Simulation summary

hydroxylated monoclinic HfO2 (-111) facet with 2.3 terminal OH and 2.3 μ-OH groups per nm², surface Hf atom (bonded to 6 O, and to N of the adsorbate; 1.8 Å below the adsorbate-free surface's top heavy atom; one of 2 alike) beside reacted Hf(NMe2)4 (split into C6H18HfN3 (on Hf and O) and C2H7N (with H from the slab, with no bond to the surface)), θ = 0.76 nm⁻² by PBEsol ΔSCF on r²SCAN+rVV10 geometries (remark: its lab check passed, but had no case like this; its calibration, in a metal, may not carry over; other products may be lower; less sure for a transition metal in a compound) => EB(Hf 4f7/2) (adsorbate-free surface E_vac = 0, calibrated to one experimental line) 20.92 eV
W (tungsten) (space group Im-3m), unsupported 0.67-nm-thick nanosheet with (110) faces, made, thickness: 3 atomic layers, top-side adsorbate: ordered F at 7 atoms/nm², temperature: 300 K, transport direction: [1-1-1] by PBEsol on rescaled r²SCAN geometries (remark: not checked against measurements) => width-normalized ballistic conductance 8.68 G₀/nm, area-specific ballistic conductance G_bal/A 1.00 ×10¹⁵ S/m², ballistic conductance per unit area relative to bulk 1.05, bulk-normalized conductivity (CRTA, same τ as bulk) 0.672, G_bal/G_bal,clean along the same crystal direction 0.675
CF4 adsorbed on 4H-SiC(0001), with one H on each top Si atom, coverage 1.02 per nm², intact by RPBE-D3//r²SCAN+rVV10 (remark: not checked against measurements) => adsorption energy, defined as E(adsorbate/surface) − E(surface) − E(free adsorbate) -0.10 eV
reaction TiCl4* + SiCl3* → TiCl3* + SiCl4* on Si-terminated TiSi(210) (axes b < c < a) by harmonic transition-state theory on optB88-vdW//rev-vdW-DF2 (remark: the same calculation in rev-vdW-DF2 missed its lab check on barriers) => 200 °C forward rate constant per site at unit coverages, log10(k/s⁻¹) -9.1, 300 °C forward rate constant per site at unit coverages, log10(k/s⁻¹) -5.3, 400 °C forward rate constant per site at unit coverages, log10(k/s⁻¹) -2.7, log10 of the site-normalized backward rate constant in s⁻¹ at unit coverages, 300 °C 8.0
α-cristobalite SiO2(101) with 4.9 single silanols per nm², O atom (in C13H17HfO4; bonded to C and O; one of 2 alike) of the adsorbed product of the step O-Hf(MeCp)2(OMe)* + O3 → O-Hf(MeCp)(OMe)(MeCpO3)* (earlier: Hf(MeCp)2Me(OMe) binds at O-H and loses Me as CH4), coverage 0.61 per nm² by r²SCAN ΔSCF on r²SCAN+rVV10 geometries (remark: its lab check passed, but had no case like this; the product may have lower forms; less sure, as electrons probably drifted into a level that the hole pulls down) => EB(O 1s) (adsorbate-free surface E_vac = 0, calibrated to one experimental line) 538.97 eV, oxygen 1s core-electron binding energy shift (ΔCEBE) from the same level in the substrate 0.99 eV, O 1s final-state shift vs. the substrate line -0.71 eV
amorphous SiBCN network in which 8% of the atoms are hydrogen (simulation cell Si28B24N54C8H10), reaction Si-N + H2O → Si-OH + H-N of one molecule with one Si-N bond, product state at one 1.84 Å bond chosen for a low-energy transition state, attacked Si bonded to 4 N, leaving N bonded to 3 Si at 108° and 129° to that bond by r²SCAN+rVV10 (remark: the glass is a bond-switching model) => distance between the attacked Si and the leaving N 3.25 Å, Si(attacked)–O(molecule) distance 1.66 Å, separation between the incoming molecule's O and the transferred H 1.88 Å, N(leaving)–H(transferred) distance 1.01 Å
beta-silicon nitride, phosphorus-phosphorus pair (P_Si–P_Si), spin-1/2 center with charge +1 and roughly C1 symmetry by HSE06 (remark: this charge is never the stable one) => total spin-up minus spin-down population of the N atoms 0.43 electrons, total spin-up minus spin-down population of the P atoms 0.49 electrons, total spin-up minus spin-down population of the Si atoms 0.08 electrons
amorphous In-Zn oxide (In:Zn = 1:3), O atom (bonded to 2 In and 2 Zn; 3.27 Å from the defect) at an O vacancy holding one H (charge -1; as H on metal; the missing O was bonded to 1 In and 3 Zn; nearest metals In at 1.4 Å, Zn at 1.8 Å, Zn at 2.1 Å, Zn at 2.7 Å and Zn at 3.3 Å) by r2SCAN (remark: such values missed their lab check; a learned potential made the glass; it may ionize in a larger cell; metals trap two of the electrons, and in HSE06 such forms are almost never as stable as charge +1) => nuclear quadrupole coupling constant C_Q of ¹⁷O 2.69 MHz, η (EFG) 0.79
gaseous SiMe3(StBu)⁻, doublet, in loosely held pieces, anion of: (tert-butanethiolato)trimethylsilane by ωB97X-D3(BJ) => Hirshfeld charge q(Si) 0.25 e, Hirshfeld spin population ρ_spin(Si) 0.00
I in place of one Ir atom 4.6 Å below the stepped Ir(211) surface by rev-vdW-DF2 (remark: this method missed its lab check on pure metals) => E_sub (I from HI(g) − ½H2(g), Ir to Ir(s)) 4.42 eV
InGaZnO4 (space group P2/m), Al on Ga's site next to interstitial F, Ga and Zn ordered in rows, charge -1 by r2SCAN => Bader charge of one In atom 3.2 Å from the defect center 1.93 e, average partial charge from Bader analysis of 2 zinc atoms 3.2 Å away from the defect center 1.34 e, Bader charge of one Ga atom 3.9 Å from the defect center 1.92 e, Bader charge of one O atom 4.3 Å from the defect center -1.31 e
gas-phase reaction Rh(thd)3 + H2 → RhH(thd)2 + Hthd, thd: 2,2,6,6-tetramethyl-3,5-heptanedionato by PBE0-D3(BJ) (remark: not checked against measurements; oxidative addition wasn't searched) => Δ‡H (one step, 298 K, from separated reactants) 157.6 kJ mol⁻¹, ΔS_act at 298 K, 1 bar (one step, reactants at infinite separation) -98 J/(mol K)